Compound; Case; Theory; Remark; Result
slab of hexagonal wurtzite AlN(0001) in contact on both sides with the (0001) surface of short-circuited ruthenium electrodes; 12 cation planes thick, hcp Ru strained to fit the film, abrupt single-domain model; r²SCAN+rVV10; not checked against measurements; "out-of-plane zero-field polarization of the structure in the film's middle (counted from the layered hexagonal structure) 135.4 μC/cm²; out-of-plane strain in the film's middle (relative to the bulk at the same in-plane lattice) -0.1 %; mean out-of-plane polar cation-anion offset in the bulk 0.59 Å"
short-circuited SrVO3/PbZr0.5Ti0.5O3/SrVO3 (001) capacitor with a tetragonal P4mm film and VO2-terminated electrodes; 17 cation planes thick, ending in PbO, ordered alloy, cubic perovskite SrVO3 strained to fit the film, abrupt single-domain model; r²SCAN+rVV10; "not checked against measurements; a band edge is near the Fermi level in r2SCAN+rVV10, so carriers may spill into the film"; out-of-plane zero-field polarization of the structure in the film's middle 75.6 μC/cm²
MFM capacitor at 0 V (ferroelectric: tetragonal P4mm KNbO3 (001), both electrodes: Au (001)); 17 cation planes thick, ending in KO, fcc Au strained to fit the film, abrupt single-domain model; r²SCAN+rVV10; "not checked against measurements; a band edge is near the Fermi level in r2SCAN+rVV10, so carriers may spill into the film"; "out-of-plane zero-field polarization of the structure in the film's middle 32.1 μC/cm²; electric displacement field in the film's middle 31.5 μC/cm²"
FE BaTiO3 (tetragonal, P4mm, (001) orientation) contacted on both sides by TiN(001) electrodes shorted together; 16 cation planes thick, ending in TiO2 below and BaO above, rock-salt TiN strained to fit the film, abrupt single-domain model, polarized toward the top interface; r²SCAN+rVV10; "not checked against measurements; the electrode is strained by up to 6.1%; carriers spilled into the film in r2SCAN+rVV10, so barriers and fields reflect a pinned band edge, not the interface"; "out-of-plane zero-field polarization of the structure in the film's middle 29.2 μC/cm²; electric displacement field in the film's middle 28.9 μC/cm²"
ferroelectric o-phase (Pca21) Hf0.5Zr0.5O2 (001) layer between two grounded Ti-terminated TiN (111) contacts; 8 cation layers, ordered alloy, rock-salt TiN strained to match the film, abrupt interfaces, single domain, polarization referenced to cubic fluorite; r²SCAN+rVV10; "not checked against measurements; the film became distorted at an interface"; "out-of-plane zero-field polarization of the structure in the film's middle (counted from cubic fluorite) 49.5 μC/cm²; electric displacement field in the film's middle 48.6 μC/cm²; out-of-plane strain in the film's middle (relative to the bulk at the same in-plane lattice) 0.2 %; mean out-of-plane polar cation-anion offset in the bulk 0.29 Å"
short-circuited metal-insulator-metal stack (metal: Mo(110), insulator: wurtzite AlN(0001)); MFM stack with abrupt interfaces, single-domain FE of 12 cation layers, BCC molybdenum strained to the FE lattice; r²SCAN+rVV10; not checked against measurements; "out-of-plane zero-field polarization of the structure in the film's middle (counted from the layered hexagonal structure) 136.3 μC/cm²; electric displacement field in the film's middle 137.2 μC/cm²; out-of-plane strain in the film's middle (relative to the bulk at the same in-plane lattice) 0.1 %; mean out-of-plane polar cation-anion offset in the bulk 0.59 Å"
MFM capacitor at 0 V (ferroelectric: tetragonal P4mm BaTiO3 (001), both electrodes: V (001)); 16 cation planes thick, ending in TiO2 below and BaO above, bcc V strained to fit the film, abrupt single-domain model, polarized away from the top interface, reached by spontaneous reversal from the opposite polarity; r²SCAN+rVV10; "not checked against measurements; the electrode is strained by up to 5.9%; carriers spilled into the film in r2SCAN+rVV10, so barriers and fields reflect a pinned band edge, not the interface"; "out-of-plane zero-field polarization of the structure in the film's middle 36.5 μC/cm²; electric displacement field in the film's middle 37.1 μC/cm²"
a shorted capacitor of wurtzite ZnO (0001) between Si-ended NiSi2(111) electrodes; 8 cation planes thick, fluorite-type NiSi2 strained to fit the film, abrupt single-domain model; r²SCAN+rVV10; "not checked against measurements; carriers spilled into the film in r2SCAN+rVV10, so barriers and fields reflect a pinned band edge, not the interface"; "out-of-plane zero-field polarization of the structure in the film's middle (counted from the layered hexagonal structure) 87.2 μC/cm²; electric displacement field in the film's middle 88.9 μC/cm²"
a shorted capacitor of polar (Pca21) HfO2 (001) between O-ended IrO2(100) electrodes; 8 cation planes thick, rutile IrO2 strained to fit the film, abrupt single-domain model, polarization counted from cubic fluorite; r²SCAN+rVV10; "not checked against measurements; the electrode is strained by up to 5.1%; the film became distorted at an interface"; "out-of-plane zero-field polarization of the structure in the film's middle (counted from cubic fluorite) 35.2 μC/cm²; electric displacement field in the film's middle 30.4 μC/cm²; out-of-plane strain in the film's middle (relative to the bulk at the same in-plane lattice) 0.5 %"
ferroelectric Pca2_1 Hf0.5Zr0.5O2(001) film sandwiched between W(110) electrodes under short-circuit conditions; 8 cation layers thick, ordered alloy, bcc W strained to match the film, abrupt interfaces, single domain, polarization relative to cubic fluorite, 1/6 extra O per outermost cation at the top interface, P pointing toward that interface; r²SCAN+rVV10; not checked against measurements; "out-of-plane zero-field polarization of the structure in the film's middle (counted from cubic fluorite) 58.2 μC/cm²; electric displacement field in the film's middle 58.8 μC/cm²; out-of-plane strain in the film's middle (relative to the bulk at the same in-plane lattice) -0.2 %; mean out-of-plane polar cation-anion offset in the bulk 0.29 Å"
a shorted capacitor of wurtzite Al0.67Sc0.33N (0001) between Mo(110) electrodes; 8 cation planes thick, ordered alloy with zigzag chains of the rarer cation, bcc Mo strained to fit the film, abrupt single-domain model, with 1 N added for each outermost cation at its top interface, polarized toward the top interface; r²SCAN+rVV10; not checked against measurements; "out-of-plane zero-field polarization of the structure in the film's middle (counted from the layered hexagonal structure) 111.8 μC/cm²; electric displacement field in the film's middle 114.5 μC/cm²; out-of-plane strain in the film's middle (relative to the bulk at the same in-plane lattice) 0.7 %; mean out-of-plane polar cation-anion offset in the bulk 0.50 Å"
short-circuited SrRuO3/BaTiO3/SrRuO3 (001) capacitor with a tetragonal P4mm film and RuO2-terminated electrodes; 17 cation planes thick, ending in BaO, cubic perovskite SrRuO3 strained to fit the film, abrupt single-domain model, with Sr in place of all the outermost cations at its top interface, polarized toward the top interface; r²SCAN+rVV10; not checked against measurements; "out-of-plane zero-field polarization of the structure in the film's middle 21.6 μC/cm²; out-of-plane strain in the film's middle (relative to the bulk at the same in-plane lattice) -1.0 %; mean out-of-plane polar cation-anion offset in the bulk 0.14 Å"